Simulation summary

Cd2SeTe (R3m), -1.5% biaxial strain in the (0001) plane
functional: PET-OMat-S (machine-learned potential)
strain energy: 3.351 meV per atom
average in-plane stress (tensile positive): -1.079 GPa

rock-salt ScN (Fm-3m), +1.2% biaxial strain in the (001) plane
functional: WC
strain energy: 4.744 meV per atom
average in-plane stress (tensile positive): 5.469 GPa

Ga2S2Te (I41md), +3.6% biaxial strain in the (001) plane, other dimensions held
functional: SevenNet-l3i5 (machine-learned potential)
strain energy: 12.88 meV per atom
average in-plane stress (tensile positive): 1.983 GPa

alpha2-Ti3Al, +1.2% shear strain between [0001] and [1-100]
functional: r2SCAN+rVV10
strain energy: 0.499 meV per atom
τ_shear: 0.811 GPa

ordered KBr0.5I0.5 (P4/mmm, No. 123), +2.25% shear strain between [100] and [001]
functional: CHGNet 0.3.0 (machine-learned potential)
strain energy: 0.045 meV per atom
τ_shear: 0.017 GPa

Cu2NiO3 (P4_2/mmc, No. 131), +2.4% uniaxial strain along [110]
functional: PET-MAD-S 1.6 (machine-learned potential)
strain energy: 0.941 meV per atom
uniaxial stress (+ tensile, − compressive): 1.203 GPa

MgZnPI, nanosheet, +1% uniaxial strain in its plane, at right angles to a shortest lattice vector
functional: MACE-MPA-0+D3(BJ) (machine-learned potential)
strain energy: 0.399 meV per atom
σ_2D (uniaxial, tensile positive): 0.365 N/m

BiSbSeTe2 (C2/m, No. 12), +1.5% biaxial strain in the (100) plane
functional: PBE+D3
strain energy: 3.417 meV per atom
average in-plane stress (tensile positive): 1.076 GPa

Ga2CS (R3m, No. 160), +2% uniaxial strain along [0001]
functional: r2SCAN+D3(BJ)
strain energy: 2.674 meV per atom
uniaxial stress (+ tensile, − compressive): 2.611 GPa

hcp Ru, +1% biaxial strain in the (0001) plane, other dimensions held
functional: EAM (force field)
strain energy: 3.062 meV per atom
average in-plane stress (tensile positive): 2.532 GPa

ordered Ge0.5Si0.5O2 (Cmmm, No. 65), +3% biaxial strain in the (001) plane
functional: PBEsol
strain energy: 18.34 meV per atom
average in-plane stress (tensile positive): 10.88 GPa

SmOCl (P4/nmm), +0.8% biaxial strain in the (110) plane
functional: PET-OMat-S (machine-learned potential)
strain energy: 1.057 meV per atom
average in-plane stress (tensile positive): 1.125 GPa

W2MoSi6 (Fmmm), +1.5% uniaxial strain along [001]
functional: MACE-MPA-0 (machine-learned potential)
strain energy: 5.084 meV per atom
uniaxial stress (+ tensile, − compressive): 7.987 GPa

TiV3O8 (P2/m, No. 10), +1% biaxial strain in the (001) plane, other dimensions held
functional: SevenNet-0 (machine-learned potential)
strain energy: 3.098 meV per atom
average in-plane stress (tensile positive): 4.700 GPa

ordered Sn0.5Ge0.25Si0.25 (P-4m2, No. 115), +1% biaxial strain in the (001) plane, other dimensions held
functional: PBE+D3(BJ)
strain energy: 2.007 meV per atom
average in-plane stress (tensile positive): 1.120 GPa

wurtzite InSb (P63mc), +2% biaxial strain in the (11-20) plane
functional: LDA
strain energy: 7.150 meV per atom
average in-plane stress (tensile positive): 1.704 GPa

ordered Si0.5Ge0.25Sn0.25 (R3m, No. 160), +0.8% uniaxial strain along [1-100]
functional: GFN1-xTB (tight binding)
strain energy: 0.386 meV per atom
uniaxial stress (+ tensile, − compressive): 0.618 GPa

PbCdSnTe3 (Cm, No. 8), +1.5% uniaxial strain along [100]
functional: PBE
strain energy: 0.572 meV per atom
uniaxial stress (+ tensile, − compressive): 0.355 GPa

W3GeSi5 (Fmm2, No. 42), -3% uniaxial strain along [001], other dimensions held
functional: WC
strain energy: 21.27 meV per atom
uniaxial stress (+ tensile, − compressive): -17.63 GPa

HfNiGe2 (Pmn2_1, No. 31), -2.4% uniaxial strain along [001]
functional: SevenNet-0 (machine-learned potential)
strain energy: 2.423 meV per atom
uniaxial stress (+ tensile, − compressive): -1.911 GPa

Sn4Ge3Si3 (Imm2), +1.5% uniaxial strain along [001]
functional: GFN1-xTB (tight binding)
strain energy: 0.855 meV per atom
uniaxial stress (+ tensile, − compressive): 0.714 GPa

SnSi2O6 (C222), +2.4% uniaxial strain along [010]
functional: MACE-MPA-0 (machine-learned potential)
strain energy: 1.741 meV per atom
uniaxial stress (+ tensile, − compressive): 1.476 GPa

Heusler MgNi2In, +0.75% biaxial strain in the (001) plane
functional: PBEsol
remark: doubtful: it includes the strain energy of another functional's geometry
strain energy: 1.577 meV per atom

B2NP (P3m1), +2% biaxial strain in the (11-20) plane
functional: LDA
strain energy: 12.54 meV per atom
average in-plane stress (tensile positive): 11.28 GPa

GaB3N2P2 (Imm2, No. 44), -0.8% biaxial strain in the (010) plane
functional: GFN1-xTB (tight binding)
strain energy: 1.696 meV per atom
average in-plane stress (tensile positive): -2.441 GPa

Al4NPAs2 (Cm, No. 8), -1.5% biaxial strain in the (001) plane
functional: GFN1-xTB (tight binding)
strain energy: 3.026 meV per atom
average in-plane stress (tensile positive): -1.698 GPa

Ru5Ir (P-6m2), +2.4% uniaxial strain along [1-100], other dimensions held
functional: MACE-MPA-0 (machine-learned potential)
strain energy: 16.22 meV per atom
uniaxial stress (+ tensile, − compressive): 14.93 GPa

ordered In0.2Ga0.8P (Imm2, No. 44), +4.5% uniaxial strain along [100]
functional: SevenNet-0 (machine-learned potential)
strain energy: 10.63 meV per atom
uniaxial stress (+ tensile, − compressive): 3.530 GPa

BaAl2B2O7 (R32, No. 155), +3% biaxial strain in the (0001) plane, other dimensions held
functional: PBEsol
strain energy: 18.60 meV per atom
average in-plane stress (tensile positive): 6.667 GPa

GeBi3SbS7 (P3m1), -1% biaxial strain in the (0001) plane
functional: LDA
strain energy: 1.601 meV per atom
average in-plane stress (tensile positive): -1.121 GPa

MnP-type NiSi, +1.2% biaxial strain in the (001) plane
functional: MACE-MPA-0 (machine-learned potential)
strain energy: 2.641 meV per atom
average in-plane stress (tensile positive): 2.856 GPa

PbSeO3 (P2_1/m, No. 11), +1.6% biaxial strain in the (001) plane
functional: rVV10
strain energy: 2.837 meV per atom
average in-plane stress (tensile positive): 1.659 GPa